First-principles data

trigonal ordered Ga0.75Al0.25P0.25As0.75 (No. 156), -1% biaxial strain in the (0001) plane by PET-OMat-S+D3(BJ) (machine-learned potential) → lowest ω_opt(Γ) (< 0 if imaginary) 45.62 cm^-1
CNH6F (R3m) by PET-OMAD-S+D3(BJ) (machine-learned potential) → lowest ω_opt(Γ) (< 0 if imaginary) 124.2 cm^-1
KCuO (Cmcm) by SevenNet-l3i5 (machine-learned potential) → lowest ω_opt(Γ) (< 0 if imaginary) 29.21 cm^-1
trigonal RbZnLuBr6 (No. 149) by r2SCAN meta-GGA → lowest ω_opt(Γ) (< 0 if imaginary) 39.43 cm^-1, direction-averaged optical dielectric constant 2.972, direction-averaged n(0) 1.724, Δn (n_e − n_o) -0.144
tetragonal Sr2Cu2CoO2S2 (No. 139) by MACE-MPA-0 (machine-learned potential) (remark: doubtful: it relaxed to a cell whose proportions differ from the given one's by over 8%) → lowest ω_opt(Γ) (< 0 if imaginary) 57.92 cm^-1
monoclinic IrSnTe4 (No. 12), +4.5% uniaxial strain along [001], other dimensions held by DFT (PBEsol) → lowest ω_opt(Γ) (< 0 if imaginary) 57.92 cm^-1
monoclinic Li6YLuAs4 (No. 12), +2% biaxial strain in the (100) plane by r2SCAN meta-GGA → lowest ω_opt(Γ) (< 0 if imaginary) 78.58 cm^-1
rhombohedral YZrSb2 (No. 166) by DFT (PBEsol) → lowest ω_opt(Γ) (< 0 if imaginary) 128.1 cm^-1